Computed values

Q: What does LDA give for the point defect Cd_Sn (site 5 of 5) in Sn5Rh3Y2 (P2_1) (1 in 20) (remark: doubtful: it includes the strain energy of another functional's geometry)?
A: The substitution energy is 1.09 eV.

Q: What does PET-MAD-S 1.6 (machine-learned potential) give for the point defect Cd_Li in Ni2LiP2 (I4/mmm) (1 in 5)?
A: The substitution energy is 1.87 eV.

Q: What does PBEsol give for the point defect P_N in SnCaN2 (I-42d) (1 in 16)?
A: The substitution energy is 0.50 eV.

Q: What does TM give for the point defect Sn_Bi in Ba2SrNBi (P2/m) (1 in 6) (remark: doubtful: it includes the strain energy of another functional's geometry)?
A: The substitution energy is 1.00 eV.

Task: estimate the MACE-MPA-0 (machine-learned potential) result for the point defect In_Pt (next to 5 Se and 1 Te) in ordered PtSe1.5Te0.5 (C2/m) (1 in 12) (remark: doubtful: it includes the strain energy of another functional's geometry).
Answer: substitution energy 0.00 eV

Q: What does PET-OMat-S (machine-learned potential) give for Rh substituting for Co (site 2 of 3) in La2Co5B4 (Fmmm) (1 in 15)?
A: The substitution energy is -0.45 eV.

Q: What does PET-OMat-S (machine-learned potential) give for the point defect Pb_Sn in SnNbK2O6 (Fm-3m) (1 in 4)?
A: The substitution energy is 2.75 eV.

Task: estimate the PBEsol result for Hf substituting for Nb in NbMnRh6 (P4/mmm) (1 in 4).
Answer: substitution energy -0.61 eV

Q: What does r2SCAN give for Ti substituting for Sn in RuSn2 (I4/mcm) (1 in 16)?
A: The substitution energy is -0.65 eV.

Task: estimate the r²SCAN-L result for the point defect Ti_Zr in Bi2FeZr3Hf3 (P31m) (1 in 9) (remark: doubtful: it includes the strain energy of another functional's geometry).
Answer: substitution energy 0.37 eV

Task: estimate the optPBE-vdW result for the point defect Sb_Pt in PtTe5 (Cmmm) (1 in 6) (remark: doubtful: it includes the strain energy of another functional's geometry).
Answer: substitution energy 0.67 eV

Task: estimate the r2SCAN result for the point defect Cu_Al (6-fold site) in sillimanite (Al2SiO5) (Pnma) (1 in 8).
Answer: substitution energy 7.49 eV

Task: estimate the PET-OMat-S (machine-learned potential) result for the point defect Cd_V in D022 Pt3V (I4/mmm) (1 in 8).
Answer: substitution energy 1.15 eV

Q: What does LDA give for the point defect Pb_Mg (site 3 of 3) in Ir4NbMg3 (P4/mmm) (1 in 12) (remark: doubtful: it includes the strain energy of another functional's geometry)?
A: The substitution energy is 1.55 eV.

Task: estimate the MS-PBEl result for Al substituting for Ni in Mg2Ni3B (R-3m) (1 in 12) (remark: doubtful: it includes the strain energy of another functional's geometry).
Answer: substitution energy 0.06 eV

Q: What does r²SCAN-L give for the point defect Sn_Ti in dititanium carbide (I4_1/amd) (1 in 16) (remark: doubtful: it includes the strain energy of another functional's geometry)?
A: The substitution energy is 2.55 eV.

Task: estimate the r2SCAN result for S substituting for Te (site 1 of 2) in Sc5BiTe4 (C2/m) (1 in 12).
Answer: substitution energy -1.94 eV

Task: estimate the PBEsol result for the point defect In_Au in Ga3AuCa4 (Pmm2) (1 in 4).
Answer: substitution energy 0.62 eV

Q: What does PET-OMat-S (machine-learned potential) give for Cd substituting for Au (next to 5 Au and 6 Cu) in Au6Cu5 (Immm) (1 in 18)?
A: The substitution energy is -0.10 eV.

Task: estimate the PET-OMat-S (machine-learned potential) result for Zn substituting for V in VCo3 (Pm-3m) (1 in 8).
Answer: substitution energy 1.07 eV

Q: What does r2SCAN give for the point defect Br_S (site 3 of 3) in ordered W0.5Mo0.5S1.5Se0.5 (Pmc2_1) (1 in 12) (remark: doubtful: it includes the strain energy of another functional's geometry)?
A: The substitution energy is 1.64 eV.

Task: estimate the HSE06 result for the point defect Mn_Fe in D019 GaFe3 (P6_3/mmc) (1 in 18) (remark: doubtful: it includes the strain energy of another functional's geometry).
Answer: substitution energy 0.00 eV

Q: What does r²SCAN+SOC give for the point defect Te_Se (next to 3 Ba and 3 La) in La2BaSe3 (P-3m1) (1 in 12) (remark: doubtful: it includes the strain energy of another functional's geometry)?
A: The substitution energy is 0.88 eV.

Q: What does rVV10 give for the point defect Sb_Se (site 2 of 3) in ordered ReS0.5Se1.5 (P-1) (1 in 18)?
A: The substitution energy is 1.67 eV.